rev-vdW-DF2 run on CO adsorbed on Si-terminated tetragonal WSi2(112) precovered with 9.6 CO per nm², slab area 1.24 × 10⁻¹⁴ cm² per cell (remark: the surface itself rearranges; an adsorbed state may be short-lived; the layer has a lower arrangement that the search missed; the search may have missed a lower arrangement of the layer; may include a further rebuilding of the surface; the layer is metastable) finished: closest C(ads)–W(surf) contact = 2.02 Å, intra-adsorbate C–O bond length = 1.17 Å